Computed values

With r2SCAN+U, we obtain for nickel manganese oxide (Ni<sub>4</sub>MnO<sub>6</sub>) (C2/m) a density of 6.04 g/cm³.